[r2SCAN+D3(BJ)] triclinic C14H4Br10 (P-1), under 3 GPa: harmonic average of the effective mass of holes over crystal directions = 2.035 m₀
[r2SCAN] Al5P2AsSb2 (Imm2), at 3 GPa: harmonic average of the effective mass of holes over crystal directions = 0.275 m₀
[r2SCAN+D3(BJ)] rhombohedral LiAuF2 (R-3m): harmonic average of the effective mass of holes over crystal directions = 0.598 m₀
[WC] AuInGeS4 (I-4): harmonic average of the effective mass of holes over crystal directions = 0.348 m₀
[r2SCAN+D3(BJ)] monoclinic InPS (C2/m): harmonic average of the effective mass of holes over crystal directions = 1.046 m₀, Hill shear modulus = 12.31 GPa, Young's modulus (Voigt–Reuss–Hill average) = 31.15 GPa, Poisson's ratio (Hill) = 0.266, vL (polycrystal) = 3.124 km s⁻¹
[rMS-RPBEl] trigonal PbTa2O6 (lead metatantalate) (P-31m): harmonic average of the effective mass of holes over crystal directions = 0.638 m₀
[PBEsol+D3+SOC] fcc argon (Fm-3m) (remark: doubtful): harmonic average of the effective mass of holes over crystal directions = 2.683 m₀
[r2SCAN+D4+SOC] triclinic Al5GaN5As (P1): harmonic average of the effective mass of holes over crystal directions = 0.758 m₀